a shorted capacitor of tetragonal (P4mm) PbZr0.5Ti0.5O3 (001) between Rh-ended RhAl(001) electrodes, 17 cation planes thick, ending in (Zr,Ti)O2, ordered alloy, CsCl-type RhAl strained to fit the film, abrupt single-domain model by r2SCAN+rVV10 (remark: not checked against measurements; the electrode is strained by up to 5.2%; carriers spilled into the film in r2SCAN+rVV10, so barriers and fields reflect a pinned band edge, not the interface) → out-of-plane electric field in the film (negative if it opposes the polarization) -4.4 MV/cm
shorted FeCAP made of (111)-oriented Pca21 ZrO2 and Ru(0001) electrodes, 6 cation planes thick, hcp Ru strained to fit the film, abrupt single-domain model, polarization counted from cubic fluorite, with 1/2 H added for each outermost cation at its top interface, polarized away from the top interface by LDA on r2SCAN+rVV10 geometries (remark: not checked against measurements) → out-of-plane electric field in the film (negative if it opposes the polarization) 1.0 MV/cm
shorted FeCAP made of (111)-oriented Pca21 Hf0.5Zr0.5O2 and Ru(0001) electrodes, 6 cation planes thick, ordered alloy, hcp Ru strained to fit the film, abrupt single-domain model, polarization counted from cubic fluorite, with Pt in place of the metal of the electrode's first plane at its top interface, polarized away from the top interface by PBEsol on r2SCAN+rVV10 geometries (remark: not checked against measurements) → out-of-plane electric field in the film (negative if it opposes the polarization) -1.8 MV/cm
short-circuited Pt(111)/Hf0.5Zr0.5O2(111)/Pt(111) capacitor with the film in the ferroelectric Pca2_1 phase, 6 cation planes thick, ordered alloy, fcc Pt strained to fit the film, abrupt single-domain model, polarization counted from cubic fluorite, with Ta in place of all the outermost cations and 1/2 O added for each outermost cation at its top interface, polarized toward the top interface by r2SCAN+rVV10 (remark: not checked against measurements; an electrode reconstructed) → out-of-plane electric field in the film (negative if it opposes the polarization) -1.8 MV/cm
shorted FeCAP made of (001)-oriented Pca21 Hf0.5Zr0.5O2 and Mo(110) electrodes, 8 cation planes thick, ordered alloy, bcc Mo strained to fit the film, abrupt single-domain model, polarization counted from cubic fluorite, with Ta in place of the metal of the electrode's first plane at its top interface, polarized toward the top interface by r2SCAN+rVV10 (remark: not checked against measurements) → out-of-plane electric field in the film (negative if it opposes the polarization) -2.0 MV/cm
a shorted capacitor of polar (Pca21) Hf0.5Zr0.5O2 (001) between N-ended TiN(111) electrodes, 8 cation planes thick, ordered alloy, rock-salt TiN strained to fit the film, abrupt single-domain model, polarization counted from cubic fluorite, with 1/2 O added and 1/2 H added for each outermost cation at its top interface, polarized away from the top interface by TASK on r2SCAN+rVV10 geometries (remark: not checked against measurements; an electrode reconstructed) → out-of-plane electric field in the film (negative if it opposes the polarization) 6.6 MV/cm
a shorted capacitor of polar (Pca21) Hf0.5Zr0.5O2 (001) between RuAl(110) electrodes, 8 cation planes thick, ordered alloy, CsCl-type RuAl strained to fit the film, abrupt single-domain model, polarization counted from cubic fluorite, with 1/2 H added for each outermost cation at its top interface, polarized toward the top interface by r2SCAN+rVV10 (remark: not checked against measurements) → out-of-plane electric field in the film (negative if it opposes the polarization) 1.5 MV/cm
shorted FeCAP made of (001)-oriented Pca21 Hf0.5Zr0.5O2 and W(110) electrodes, 8 cation planes thick, ordered alloy, bcc W strained to fit the film, abrupt single-domain model, polarization counted from cubic fluorite, with Mo in place of all the outermost cations and 1 O added for each outermost cation at its top interface, polarized toward the top interface by RPBE on r2SCAN+rVV10 geometries (remark: not checked against measurements) → out-of-plane electric field in the film (negative if it opposes the polarization) 3.5 MV/cm
a shorted capacitor of wurtzite Ga0.67Sc0.33N (0001) between N-ended VN(111) electrodes, 8 cation planes thick, ordered alloy with zigzag chains of the rarer cation, rock-salt VN strained to fit the film, abrupt single-domain model by RPBE on r2SCAN+rVV10 geometries (remark: not checked against measurements; an electrode reconstructed) → out-of-plane electric field in the film (negative if it opposes the polarization) -1.9 MV/cm
a shorted capacitor of wurtzite Al0.67Sc0.33N (0001) between Pt(111) electrodes, 8 cation planes thick, ordered alloy with zigzag chains of the rarer cation, fcc Pt strained to fit the film, single domain, with 1/3 F added for each outermost cation at its top interface, polarized toward the top interface by r2SCAN+rVV10 (remark: not checked against measurements) → out-of-plane electric field in the film (negative if it opposes the polarization) -4.6 MV/cm
a shorted capacitor of wurtzite GaN (0001) between NbO2-ended SrNbO3(001) electrodes, 8 cation planes thick, cubic perovskite SrNbO3 strained to fit the film, single domain by r2SCAN+rVV10 (remark: not checked against measurements; an interface reacted; sensitive to the k-mesh) → out-of-plane electric field in the film (negative if it opposes the polarization) 1.1 MV/cm
(0001)-oriented wurtzite Al0.67Sc0.33N between shorted (110)-oriented molybdenum electrodes, 8 cation planes thick, ordered alloy with zigzag chains of the rarer cation, bcc Mo strained to fit the film, abrupt single-domain model, with 1/3 N added for each outermost cation at its top interface, polarized toward the top interface by TASK on r2SCAN+rVV10 geometries (remark: not checked against measurements) → out-of-plane electric field in the film (negative if it opposes the polarization) 3.2 MV/cm